compound & space group & case & theory & result & experimental value \\
\hline
CsAlTiO4 & I-4 & - & r2SCAN+rVV10 & D$_{calc}$ 3.29 g cm⁻³; energy relative to competing phases 16 meV atom⁻¹; atomisation energy per atom 6.06 eV per atom & - \\
Li3YPdBi2 & R3m & - & r2SCAN+rVV10 & D$_{calc}$ 7.17 g cm⁻³; energy relative to competing phases 104 meV atom⁻¹; atomisation energy per atom 3.38 eV per atom & - \\
tetragonal TlAlSe$_{2}$ & I4/mcm & - & r2SCAN & D$_{calc}$ 6.07 g cm⁻³; energy relative to competing phases 9 meV atom⁻¹; atomisation energy per atom 3.57 eV per atom & - \\
trigonal ScCuBeP$_{2}$ & P3m1 & - & r2SCAN & D$_{calc}$ 3.99 g cm⁻³; energy relative to competing phases -17 meV atom⁻¹; atomisation energy per atom 4.55 eV per atom; total density of states (TDOS) at E$_{F}$ 0.05 per eV per atom & - \\
monoclinic Hg$_{4}$TaCl$_{6}$ & C2/m & treated as non-magnetic & r2SCAN+rVV10 & D$_{calc}$ 6.87 g cm⁻³; atomisation energy per atom 2.80 eV per atom; total density of states (TDOS) at E$_{F}$ 0.065 per eV per atom & - \\
rhombohedral Bi$_{2}$TeI & R$\bar{3}$m & - & r2SCAN+rVV10 & D$_{calc}$ 7.38 g cm⁻³; energy relative to competing phases 8 meV atom⁻¹; atomisation energy per atom 2.54 eV per atom; total density of states (TDOS) at E$_{F}$ 0.01 per eV per atom & - \\
rhombohedral TlSbF$_{6}$ & R$\bar{3}$m & - & r2SCAN+rVV10 & D$_{calc}$ 5.70 g cm⁻³; energy relative to competing phases 10 meV atom⁻¹; atomisation energy per atom 3.80 eV per atom & - \\
rhombohedral YAuS$_{2}$ & R$\bar{3}$m & - & r2SCAN & D$_{calc}$ 5.44 g cm⁻³; energy relative to competing phases 48 meV atom⁻¹; atomisation energy per atom 4.86 eV per atom & - \\
rhombohedral Ba$_{2}$LaSbO$_{6}$ & R$\bar{3}$ & - & PBEsol & D$_{calc}$ 6.59 g cm⁻³ & - \\
cubic Li$_{2}$PdIn & F$\bar{4}$3m & - & LDA & D$_{calc}$ 6.48 g cm⁻³; total density of states (TDOS) at E$_{F}$ 0.36 per eV per atom & - \\
KNaLi2(CO3)2 & P-3 & - & r2SCAN+rVV10 & D$_{calc}$ 2.23 g cm⁻³; energy relative to competing phases 36 meV atom⁻¹; atomisation energy per atom 5.12 eV per atom & - \\
tetragonal Ti$_{2}$Rh & I4/mmm & - & r2SCAN & D$_{calc}$ 7.23 g cm⁻³; atomisation energy per atom 5.60 eV per atom; total density of states (TDOS) at E$_{F}$ 0.40 per eV per atom & Ti2Rh (phase not stated): density 6.76 g/cm³ \\